Computed values

Formula & System & Functional & Remark & Quadrupole coupling C_Q of ¹⁷O [MHz] \\
\hline
InGaZnO$_4$ in a low-density amorphous state at 5.53 g/cm³ & O atom (bonded to 1 In, 1 Ga and 1 Zn; 2.93 Å from the defect) at an O vacancy holding one H (charge +1; as H on metal; the missing O was bonded to 3 Ga and 1 Zn; nearest metals Ga at 2.1 Å, Zn at 2.2 Å, Ga at 2.4 Å, Ga at 2.5 Å and Ga at 3.1 Å) & LAK on r2SCAN geometries & such values missed their lab check; a learned potential made the glass; the structure isn't a minimum in HSE06 & 5.20 \\